Within PW91, WP (P-6m2) is found to have a density of states within about 0.2 eV of the Fermi energy of 0.376 states/eV per atom and a mean Fermi velocity ⟨v_F⟩ of 6.889 10⁵ m/s.
Within PBEsol, the (010) surface of TiNbMo2 (Imm2) (4.5 Å film) is found to have a density of states within about 0.2 eV of the Fermi energy of 1.379 states/eV per atom.
Within r2SCAN+rVV10, YAuGe (P63mc) is found to have a density of states within about 0.2 eV of the Fermi energy of 0.239 states/eV per atom.
the pyrite PdSe2 (100) surface (d_slab = 12.4 Å) was studied in LDA, where its density of states within about 0.2 eV of the Fermi energy equals 0.462 states/eV per atom.
The (001) surface of rock-salt InN (Fm-3m) (11.6 Å film) was studied in PBE (remark: doubtful), where its density of states within about 0.2 eV of the Fermi energy equals 0.059 states/eV per atom.
An ultrathin sheet of AuGaS2 (R3m) (4-layer) was studied in PBE+D3(BJ), where its density of states within about 0.2 eV of the Fermi energy equals 0.239 states/eV per atom.
Within LDA, the L12 Ni3Fe (111) surface (d_slab = 6.1 Å) is found to have a density of states within about 0.2 eV of the Fermi energy of 1.077 states/eV per atom, a spin polarisation in the vicinity of the Fermi level of -60.11 % and a maximum site-projected spin moment of 2.873 Bohr magnetons.
Within optB88-vdW, V2MnFe (P4/mmm) is found to have a density of states within about 0.2 eV of the Fermi energy of 0.951 states/eV per atom, a mean Fermi velocity ⟨v_F⟩ of 2.537 10⁵ m/s, a spin polarisation in the vicinity of the Fermi level of 42.63 % and a maximum site-projected spin moment of 0.616 Bohr magnetons.
Within PBEsol, a (110)-oriented film of FeRh (≈10 Å thick, Fe → In substitution at the outermost Fe sites) is found to have a density of states within about 0.2 eV of the Fermi energy of 0.719 states/eV per atom, a spin polarisation in the vicinity of the Fermi level of -41.17 % and a maximum site-projected spin moment of 3.138 Bohr magnetons.
the ThCr2Si2-type ScCo2Si2 (100) surface (d_slab = 7.5 Å) was studied in PBEsol, where its density of states within about 0.2 eV of the Fermi energy equals 0.677 states/eV per atom.
Within PBE, a (0001)-oriented film of Cu3Sn (≈9 Å thick, Sn → Ga substitution at the outermost Sn sites) (remark: doubtful) is found to have a density of states within about 0.2 eV of the Fermi energy of 0.457 states/eV per atom.
the NiFe (001) surface (Cccm) (d_slab = 8.7 Å) was studied in PBE, where its density of states within about 0.2 eV of the Fermi energy equals 0.999 states/eV per atom, its spin polarisation in the vicinity of the Fermi level equals -68.51 % and its maximum site-projected spin moment equals 2.947 Bohr magnetons.